Computed values

NaW2SbO8 (space group C2, No. 5) by r2SCAN+rVV10 → net magnetic moment μ 0.00 μB/atom